First-principles data

PET-OMat-S (machine-learned potential) predicts that a Li atom occupying a Mg lattice site (Li_Mg) (next to 8 Mg and 6 Zn) in rhombohedral Mg-Zn compound Mg4Zn3 (space group No. 148) (site fraction 1/16) has a substitution energy of -0.49 eV.
r²SCAN predicts that a F atom occupying an O lattice site (F_O) (next to 1 Co and 1 Mn) in tetragonal CoLaMnO7Sr2 (space group No. 107) (site fraction 1/28) (remark: doubtful: it includes the strain energy of another functional's geometry) has a substitution energy of -1.94 eV.
PET-OMat-S (machine-learned potential) predicts that a Ni atom occupying a Pd lattice site (Ni_Pd) (site 2 of 4) in tetragonal W-Pd-Zn compound WPd9Zn2 (space group No. 123) (site fraction 1/36) has a substitution energy of 0.41 eV.
HSE gives Pt substituting for Ni (site 1 of 2) in HfTaNi6 (space group P-6m2) (1 in 18) a substitution energy of -0.96 eV.
MACE-MPA-0 (machine-learned potential) gives S substituting for P (site 5 of 5) in Ga5Al3P5As3 (space group Pm) (1 in 10) a substitution energy of -0.23 eV.
r2SCAN+D3(BJ) gives an As atom occupying a S lattice site (As_S) (site 3 of 3) in hexagonal La3AgSnS7 (lanthanum silver tin sulfide) (space group No. 173) (site fraction 1/28) (remark: doubtful: it includes the strain energy of another functional's geometry) a substitution energy of 2.86 eV.
AM05 gives an As atom occupying a Se lattice site (As_Se) in rhombohedral ordered MgSe0.25Te0.75 (space group No. 160) (site fraction 1/4) (remark: doubtful: it includes the strain energy of another functional's geometry) a substitution energy of 2.75 eV.
r2SCAN+SOC predicts that a Ta atom occupying a Sn lattice site (Ta_Sn) in D019 SnTi3 (space group No. 194) (site fraction 1/6) has a substitution energy of 1.72 eV.
r2SCAN+D3(BJ)-ATM predicts that a N atom occupying an O lattice site (N_O) (next to 1 H and 1 P) in ferroelectric H2O4PRb (site fraction 1/16) (remark: doubtful: the cell isn't fully relaxed) has a substitution energy of 4.70 eV.
TM predicts that a Ge atom occupying a Ga lattice site (Ge_Ga) (site 2 of 2) in orthorhombic ordered In0.2Ga0.8As0.4Sb0.6 (space group No. 22) (site fraction 1/12) (remark: doubtful: it includes the strain energy of another functional's geometry) has a substitution energy of 1.00 eV.
PET-OMAD-S (machine-learned potential) gives a Ti atom occupying a Ta lattice site (Ti_Ta) in tetragonal Ta2Si (tantalum silicide) (space group No. 140) (site fraction 1/16) a substitution energy of -0.30 eV.
DFT-LDA gives Si substituting for O in Li2O (space group Fm-3m) (1 in 16) (remark: doubtful: it includes the strain energy of another functional's geometry) a substitution energy of 10.89 eV.
GGA-PBEsol predicts that a Zn atom occupying a Sn lattice site (Zn_Sn) in cubic Cu-Sn compound Cu5Sn (space group No. 216) (site fraction 1/4) has a substitution energy of 0.37 eV.
r2SCAN+SOC gives a Sb atom occupying a P lattice site (Sb_P) in tetragonal AsCaNi4P2 (space group No. 123) (site fraction 1/8) a substitution energy of 1.20 eV.
GGA-PBEsol predicts that a Cd atom occupying an Au lattice site (Cd_Au) (4-fold site) in orthorhombic La2PdAu3Ge4 (lanthanum palladium gold germanide) (space group No. 21) (site fraction 1/9) has a substitution energy of 0.55 eV.
PET-OMat-S (machine-learned potential) gives Cu substituting for Co in Ta4RhCo (space group P4/mcc) (1 in 4) a substitution energy of 1.04 eV.
HSE predicts that a Sb atom occupying a W lattice site (Sb_W) in hexagonal TiW2NbSe8 (titanium tungsten niobium selenide) (space group No. 187) (site fraction 1/8) (remark: doubtful: it includes the strain energy of another functional's geometry) has a substitution energy of 4.21 eV.
GGA-PBEsol gives an As atom occupying a Te lattice site (As_Te) (site 2 of 4) in rhombohedral HgZn5Te6 (mercury zinc telluride) (space group No. 146) (site fraction 1/12) a substitution energy of 1.12 eV.
MACE-MPA-0+D3(BJ) (machine-learned potential) gives P substituting for O in BaAlBO3F2 (space group P-62c) (1 in 18) (remark: doubtful) a substitution energy of 7.63 eV.
r²SCAN gives a S atom occupying an O lattice site (S_O) (site 1 of 2) in rhombohedral CaNi4O8 (calcium nickel oxide) (space group No. 166) (site fraction 1/16) a substitution energy of 1.17 eV.
SOGGA11 predicts that a Pb atom occupying a Ru lattice site (Pb_Ru) in B2 RuV (site fraction 1/16) (remark: doubtful: it includes the strain energy of another functional's geometry) has a substitution energy of 2.53 eV.
GGA-PBEsol predicts that a Ge atom occupying a P lattice site (Ge_P) in monoclinic ordered CdSiP0.5As1.5 (space group No. 5) (site fraction 1/4) has a substitution energy of 1.34 eV.
r2SCAN+rVV10 gives an Al atom occupying a Mn lattice site (Al_Mn) in orthorhombic HMnNiO3 (space group No. 36) (site fraction 1/4) a substitution energy of -2.65 eV.
r2SCAN+D3(BJ) predicts that a P atom occupying a S lattice site (P_S) (site 3 of 3) in monoclinic ordered Cd0.25Zn0.75S0.75Te0.25 (space group No. 8) (site fraction 1/12) has a substitution energy of 1.62 eV.